Simulation summary

Calculations on NbIr3 (P63/mmc) with r2SCAN meta-GGA yield a net spin moment of 0.00 μ_B/atom. Calculations on In2Ti5O11 (P21/m) with r²SCAN+U+rVV10 yield a computed bandgap energy of 1.52 eV. Calculations on Na3BO4 (P21/c) with HSE06 hybrid DFT yield a computed bandgap energy of 5.20 eV. Calculations on Ni20Sn3B6 (Fm-3m) with r2SCAN meta-GGA yield a bulk modulus K of 230 GPa. Calculations on Na2CuSbS4 (I-4) with HSE06 hybrid DFT yield a formation enthalpy of -0.68 eV/atom. With r2SCAN meta-GGA, we obtain for the (10-10) face of NaLiTlMgSbSe4 (P63mc) a γ_surf of 0.36 J m-2. Calculations on SrLu2O4 (Pnma) with r2SCAN meta-GGA yield a V/N of 13.9 Å³/atom. Calculations on Cs2HgSnS4 (P21/c) with r²SCAN+rVV10, at 300 K with vibrations yield an equilibrium volume at 300 K (r2SCAN + phonons) of 33.67 Å³/atom. With r2SCAN meta-GGA, we obtain for a neutral O vacancy in La2Mo3O12 (C2/c) a vacancy-induced change in total magnetic moment of 0.00 Bohr magnetons. Calculations on PbGe5O12 (P-31m) with r2SCAN meta-GGA yield a net spin moment of 0.00 μ_B/atom. Calculations on B on Si's site in orthorhombic ZnSiN2 (Pna21) with r²SCAN, against HSE06's band edges yield a donor energy level below the bottom of the conduction band of 4.12 eV, a B acceptor transition level relative to the VBM of 1.02 eV and a trap depth of the deepest defect level, relative to the nearest band edge of 1.02 eV. Calculations on Nb29N49 (Cm) with DFT (PBEsol) yield a bulk modulus K of 199 GPa.